At the r²SCAN level, Se₀.₇Ge₀.₃ glass (remark: a learned potential made the glass) shows a static dielectric constant of 7.64.